Simulation summary

Formula  Space group  System  Method  Remark  Result
Mo4S5Se3  P3m1  -  rev-vdW-DF2  -  calculated HOMO-LUMO gap 0.089 eV
rhombohedral NbTa$_{2}$N$_{3}$  R32  neutral Ta vacancy (V$_{Ta}$), 24-atom host supercell  HSEsol  doubtful: the moment doesn't fit the electron count, so bands are partly filled on this k-mesh  calculated HOMO-LUMO gap 0.000 eV; net spin magnetization integrated over the cell 0.748 Bohr magnetons; maximum local spin moment 0.114 Bohr magnetons
TaNb5As3P3  C2  S substituting for P (next to 6 Nb), 1 in 9  DFT (PBEsol)  -  calculated HOMO-LUMO gap 0.000 eV
rhombohedral HfSiC$_{2}$  R3m  neutral Hf vacancy (V$_{Hf}$), 28-atom host supercell  RPBE  -  calculated HOMO-LUMO gap 0.000 eV
tetragonal lithium indium oxide (LiInO$_{2}$)  P4/nmm  neutral In vacancy (V$_{In}$), 32-atom supercell, +1.5% in-plane biaxial strain, (001)-oriented in the ordered crystal's frame  PBE+D3(BJ)  -  calculated HOMO-LUMO gap 0.000 eV
PbSiC2  P3m1  neutral Pb vacancy (site 2 of 3), 36-atom cell  WC  doubtful: the moment doesn't fit the electron count, so bands are partly filled on this k-mesh  calculated HOMO-LUMO gap 0.000 eV
cubic RuGe  Pm$\bar{3}$m  Pt-for-Ru substitution (Pt$_{Ru}$), 1/16 substitution  mBJ  -  calculated HOMO-LUMO gap 0.000 eV
tetragonal SnHgCu$_{2}$S$_{4}$  I$\bar{4}$2m  neutral Sn vacancy (V$_{Sn}$), 32-atom host supercell  SCAN  doubtful: the moment doesn't fit the electron count, so bands are partly filled on this k-mesh  calculated HOMO-LUMO gap 0.000 eV
strontium carbide-I  -  neutral C vacancy (V$_{C}$), 48-atom host supercell  HSEsol  -  calculated HOMO-LUMO gap 0.390 eV; net spin magnetization integrated over the cell 2 Bohr magnetons; maximum local spin moment 0.907 Bohr magnetons
chalcopyrite copper gallium diselenide  -  Pb-for-Ga substitution (Pb$_{Ga}$), 1/8 substitution  PBE+D3(BJ)  -  calculated HOMO-LUMO gap 0.000 eV
SiGe7  Amm2  B substituting for Ge (site 2 of 5), 1 in 28  PW91  -  calculated HOMO-LUMO gap 0.000 eV
cubic titanium orthosilicate (TiSiO$_{4}$)  F$\bar{4}$3m  neutral Ti vacancy (V$_{Ti}$), 24-atom host supercell  PBE0  -  calculated HOMO-LUMO gap 3.875 eV; net spin magnetization integrated over the cell 4 Bohr magnetons; maximum local spin moment 0.730 Bohr magnetons
Sc4AlN5  R-3m  Zr substituting for Sc (site 1 of 2), 8.33% Zr  DFT (PBEsol)  -  calculated HOMO-LUMO gap 0.000 eV
orthorhombic K$_{2}$SbNbO$_{6}$  Amm2  N-for-O substitution (N$_{O}$) (next to 2 Nb), 8.33% N substitution  PBE0  doubtful: the k-mesh, or the interpolation on it, may be too coarse  calculated HOMO-LUMO gap 0.000 eV
monoclinic Bi$_{4}$Se$_{3}$Te$_{3}$  Cm  Si-for-Bi substitution (Si$_{Bi}$) (site 3 of 4), 1/12 substitution  rVV10  doubtful: the moment doesn't fit the electron count, so bands are partly filled on this k-mesh  calculated HOMO-LUMO gap 0.000 eV
B2NP  Cm  zinc at the boron position (site 4 of 6), 16.7% Zn substitution  DFT (PBE)  -  calculated HOMO-LUMO gap 0.000 eV